First-principles data

α-YC2(100), 7.2 Å film by r²SCAN → average nearest-neighbour interatomic distance 1.688 Å, z_max − z_min of the slab's atomic positions 5.682 Å, shortest interatomic distance 1.281 Å
wurtzite MgO in P63mc, neutral Mg vacancy, 48-atom cell, O-rich by MACE-MPA-0 (machine-learned potential) → formation energy 1.21 eV